Calculations on orthorhombic FeTaSi2 (Pbam, orthorhombic) with DFT (r2SCAN) yield a magnetic moment of 0.0 μ_B/atom.